crystal & symmetry & theory & remark & volume [Å³ per atom] \\
\hline
ScGa2AlO6 & Cm & MACE-MPA-0 (machine-learned potential) & - & 11.1 \\
YSc4AlN6 & Pm & DFT-PBE & - & 11.7 \\
BaCr2As2 & I4/mmm & DFT-PBE & not the ground state & 22.0 \\
ZrPtS4 & Imma & DFT-r2SCAN & - & 21.6 \\